DFT results

Formula, Space group, Case, measured, Functional, Remark, Result
tetragonal Ga₂Al₄P₃Sb₃, P4̄m2, "neutral aluminum vacancy (site 2 of 2), cell size N_atoms = 24", -, DFT (LDA), -, calculated highest occupied to lowest unoccupied eigenvalue gap 0.000 eV
haydeeite (MgH₆Cu₃O₆Cl₂), -, "neutral magnesium on the copper site, cell size N_atoms = 36", -, PBE0-1/3, -, calculated highest occupied to lowest unoccupied eigenvalue gap 5.980 eV; net magnetic moment of the simulation cell (spin only) 5 μ_B; maximum local spin moment 0.782 μ_B
tetragonal In₂SnTe, I4̄2d, -, -, mBEEF, -, calculated highest occupied to lowest unoccupied eigenvalue gap 0.000 eV
zinc-blende mercury(II) selenide, -, -, -, revTPSS, -, calculated highest occupied to lowest unoccupied eigenvalue gap 0.000 eV
Mg3CrN4, Pmn21, "O substituting for N (site 2 of 3), 1 in 16", -, DFT (LDA), -, calculated highest occupied to lowest unoccupied eigenvalue gap 0.000 eV
trigonal indium monoantimonide (InSb), P3m1, "bismuth at the antimony position, substituted fraction x = 1/18", -, DFT-PBEsol, -, calculated highest occupied to lowest unoccupied eigenvalue gap 0.000 eV
CdZn3S2Te2, Pm, "neutral Zn-on-S antisite (next to 1 Cd and 3 Zn), 32-atom cell", -, DFT-r2SCAN, -, calculated highest occupied to lowest unoccupied eigenvalue gap 0.061 eV
rhombohedral Zn₇S₅SeTe, R3m, -, -, DFT-PBEsol, -, calculated highest occupied to lowest unoccupied eigenvalue gap 0.177 eV
tetragonal Cd₃SnTe₄, I4̄2m, "antimony at the tin position, substituted fraction x = 1/4", -, BEEF-vdW, -, calculated highest occupied to lowest unoccupied eigenvalue gap 0.000 eV
orthorhombic SnGe₂Si₄, Imm2, "neutral silicon on the germanium site (next to 2 Ge and 2 Sn), cell size N_atoms = 28", -, DFT-PBEsol, -, calculated highest occupied to lowest unoccupied eigenvalue gap 0.000 eV
cubic RuCuAl, F4̄3m, "rhodium at the ruthenium position, substituted fraction x = 1/8", -, DFT-HSE06, -, calculated highest occupied to lowest unoccupied eigenvalue gap 0.000 eV
monoclinic ordered In₀.₅Al₀.₅N, Cm, "silicon at the nitrogen position (site 2 of 6), substituted fraction x = 1/16", -, DFT-PBEsol, -, calculated highest occupied to lowest unoccupied eigenvalue gap 0.000 eV
α-diantimony tritelluride, -, "gallium at the antimony position, substituted fraction x = 1/14", -, rVV10, -, calculated highest occupied to lowest unoccupied eigenvalue gap 0.123 eV
monoclinic Ba₂VO₄, P2₁/c, -, -, DFT-r2SCAN, -, calculated highest occupied to lowest unoccupied eigenvalue gap 0.579 eV
tetragonal SnGe₉Si₂, P4̄m2, "neutral fluorine interstitial, cell size N_atoms = 48", -, DFT (LDA), -, calculated highest occupied to lowest unoccupied eigenvalue gap 0.000 eV
Ta3Al2C, P4132, "Pb substituting for Al, 1 in 8", -, DFT-r2SCAN, -, calculated highest occupied to lowest unoccupied eigenvalue gap 0.000 eV
chalcopyrite cadmium silicon diarsenide, -, "manganese at the silicon position, doped with 6.25% manganese", undoped CdSiAs2 (I-42d): band gap = 1.52 eV, DFT-PBEsol, -, calculated highest occupied to lowest unoccupied eigenvalue gap 0.000 eV; calculated max. energy gap near EF 0.244 eV
PbSnSSe, R3m, "neutral S vacancy (next to 6 Pb), 32-atom cell", -, DFT-HSE06, -, calculated highest occupied to lowest unoccupied eigenvalue gap 0.000 eV
trigonal ordered In₀.₂₅Ga₀.₇₅Te₀.₇₅Se₀.₂₅, P3m1, "germanium at the gallium position (site 1 of 3), substituted fraction x = 1/12", -, rev-vdW-DF2, -, calculated highest occupied to lowest unoccupied eigenvalue gap 0.000 eV
CdSnAs2, P-4m2, "neutral As-on-Sn antisite, 32-atom cell", -, rSCAN, -, calculated highest occupied to lowest unoccupied eigenvalue gap 0.000 eV
trigonal ordered Si₀.₅Sn₀.₅, P3m1, "phosphorus at the tin position (site 1 of 4), substituted fraction x = 1/16", -, DFT-PBEsol, "doubtful: the moment doesn't fit the electron count, so bands are partly filled on this k-mesh", calculated highest occupied to lowest unoccupied eigenvalue gap 0.000 eV
Sr2OBr2, Ibam, "N substituting for O, 1 in 6", -, DD-r²SCANH, -, calculated highest occupied to lowest unoccupied eigenvalue gap 4.008 eV; net magnetic moment of the simulation cell (spin only) 1 μ_B; maximum local spin moment 0.812 μ_B
AgInSe2, R-3m, "C substituting for Se, 3.85% C", -, DFT-r2SCAN, -, calculated highest occupied to lowest unoccupied eigenvalue gap 0.000 eV
monoclinic Pb₂CdSnSe₄, P2/m, "copper at the cadmium position, substituted fraction x = 1/4", -, DFT-r2SCAN, -, calculated highest occupied to lowest unoccupied eigenvalue gap 0.000 eV